When KGaSe$_{3}$ (space group Cmc2$_{1}$) is calculated with B1WC, the atomic volume is 26.5 A^3/atom.
We ran LDA on TiRhBi (space group F-43m) and found that its atomic volume is 19.4 A^3/atom.
When Mg$_{5}$SSe$_{4}$ (space group I4/mmm) (ε$_{biax}$ = +0.75% in the (001) plane) is calculated with BLYP, the atomic volume is 21.6 A^3/atom.
We ran LDA on Tl$_{2}$LiYI$_{6}$ (space group Fm-3m) and found that its atomic volume is 36.4 A^3/atom.
We ran r²SCAN on LuInSb$_{2}$O$_{8}$ (space group Cm) and found that its atomic volume is 14.5 A^3/atom.
When Ru7Al2 (space group P-3m1) is calculated with GGA-PBEsol, the atomic volume is 13.6 A^3/atom.
When ZrZn$_{2}$Ga (space group Fm-3m) is calculated with rev-vdW-DF2, the atomic volume is 16.8 A^3/atom.
When SrAgTeCl (space group P4/nmm) is calculated with r²SCAN, the atomic volume is 27.0 A^3/atom.
We ran GGA-PBEsol on Cs$_{2}$H$_{2}$S (space group I4/mmm) and found that its atomic volume is 25.6 A^3/atom.
We ran TM on ScIn4N5 (space group I-4m2) and found that its atomic volume is 15.4 A^3/atom.
When LaTi$_{2}$PdRh (space group I4mm) is calculated with LDA, the atomic volume is 19.2 A^3/atom.
We ran r²SCAN on MgCu$_{2}$SnSe$_{4}$ (space group P-42m) and found that its atomic volume is 24.0 A^3/atom.
When Cs$_{2}$BaCaZnSe$_{4}$ (space group Cm) is calculated with mBEEF, the atomic volume is 38.0 A^3/atom.
We ran r²SCAN on Pd$_{5}$Sn (space group C2/m) and found that its atomic volume is 15.6 A^3/atom.
We ran LDA on V$_{6}$AlGe (space group Amm2) and found that its atomic volume is 13.0 A^3/atom.
When K$_{5}$LiO$_{2}$Po (space group P4/mmm) is calculated with GGA-PBEsol, the atomic volume is 28.8 A^3/atom.